Task: estimate the DFT (PBEsol) result for the (112̄0) HfMoN₂ surface [P6̄m2, no. 187] (film 5.9 angstroms in thickness).
Answer: mean density of states in a window of roughly ±0.2 eV centred on EF 0.595 states/eV per atom

Task: estimate the DFT (PBE) result for the (101̄1) hcp Cu surface (film 7.9 angstroms in thickness).
Answer: mean density of states in a window of roughly ±0.2 eV centred on EF 0.341 states/eV per atom

Task: estimate the LDA (VWN) result for the (001) Ti₂Ag surface [I4/mmm, no. 139] (film 17.8 angstroms in thickness).
Answer: mean density of states in a window of roughly ±0.2 eV centred on EF 1.282 states/eV per atom

Q: What does DFT (PBE) give for the (010) surface of Nb2CN [Pmmn] (4.4 Å film) (remark: doubtful)?
A: The mean density of states in a window of roughly ±0.2 eV centred on EF is 0.673 states/eV per atom.